| Crystal | Space group | Case | Method | Remark | Electron affinity [eV] | experiment |
|---|---|---|---|---|---|---|
| GaS | P-6m2 | sheet, 2 layers | PBE+D4 | - | 3.85 | - |
| (100) ordered In0.5Ga0.5P surface | #31 | 4.0 Å thick | DFT-PBEsol | - | 3.75 | - |
| (110) Pb4CdTe5 surface | #87 | 14.2 Å thick | DFT (r2SCAN) | - | 3.75 | - |
| (11-20) Ga2AlP3 surface | #156 | 3.9 Å thick | HSE06@PBE | - | 3.44 | - |
| (110) Pb3SeTe2 surface | #139 | 9.5 Å thick | DFT-PBEsol | - | 3.86 | - |
| ordered W0.5Mo0.5SSe | #6 | two-dimensional structure, number of layers: 2 | r2SCAN+rVV10 | doubtful | 5.09 | - |
| (100) InAl2P2As surface | #44 | 6.0 Å thick | HSE06@PBE | - | 4.72 | - |
| (100) Li3PSe4 surface | #121 | 6.0 Å thick | RPBE+D3 | - | 3.18 | - |
| GeSiO4 | Cmmm | (010) surface, 15.3 Å film | DFT-PBEsol | - | 5.43 | - |
| (11-20) 2H-CuAlO2 surface | - | 5.8 Å thick | optB88-vdW | - | 3.56 | - |
| Sn2GeS2Se4 | - | neutral Ge antisite on the Sn site (Ge_{Sn}) (next to 3 S and 3 Se) in a sheet, cell size N_atoms = 27 | DFT (LDA) | doubtful | 5.69 | - |
| (11-20) YScAlN3 surface | #156 | 4.7 Å thick | DFT (LDA) | - | 3.12 | - |
| In5GaSe6 | #8 | two-dimensional structure, layer number N = 1 | r2SCAN+D3(BJ) | doubtful | 4.14 | - |
| (11-20) AgBiS2 surface | #166 | 8.0 Å thick | HSE06@PBE | - | 3.70 | - |
| (010) monoclinic HfO2 surface | - | 5.2 Å thick | HSE06@PBE | - | 1.63 | HfO2 (phase not stated): electron affinity 2.7 eV |
| (010) TaVO5 surface | #11 | 9.4 Å thick | DFT-PBE | - | 5.24 | - |
| (100) Sr2MgB2O6 surface | #12 | 3.9 Å thick | DFT-PBEsol | - | 1.42 | - |
| (001) NaHS surface | #11 | 11.6 Å thick | DFT-PBEsol | - | 2.02 | - |
| theta-Al2O3 | C2/m | (100) surface, 5.8 Å film | HSE06@PBE | - | 2.16 | Al2O3 (phase not stated): electron affinity 1.35 eV |
| Ga3PAs2 | Pmn21 | (100) surface, 7.9 Å film | PBEsol+D3(BJ) | - | 3.96 | - |
| (111) cubic CdF2 surface | - | 9.3 Å thick | WC | - | 5.08 | CdF2 (fluorite, Fm-3m): electron affinity 4 eV (single crystal, photoemission yield) |
| (110) AlSb surface | #216 | 13.1 Å thick | hybrid DFT (HSE06) | - | 4.04 | electron affinity 3.65 eV (single crystal, (110) face, photoelectric threshold minus gap) |
| (11-20) GeSiCSn surface | #156 | 7.5 Å thick | DFT-PBE | - | 4.39 | - |
| stranskiite (CuZn2As2O8) | - | (001) face, 18.8 Å thick | PBE+D3(BJ) | - | 5.55 | - |